formula & functional & log10(k_f/s⁻¹) at 200 °C & log10(k_f/s⁻¹) at 300 °C & log10(k_f/s⁻¹) at 400 °C & log10(k_rev/s⁻¹) at 300 °C, per site at unit coverages \\
\hline
the reaction CHNH* → CH* + NH* on Si-terminated CoSi2(111) & harmonic transition-state theory on RPBE//rev-vdW-DF2 & -0.8 & 1.7 & 3.5 & 9.7 \\